Q: What does PET-OMat-S (machine-learned potential) give for BaSrO2 [R-3m]?
A: The mean atomic volume is 19.8 Å3/atom.

Task: estimate the HSE06 result for VHf2Se6 [P-3m1].
Answer: maximum local spin moment 1.432 μ_B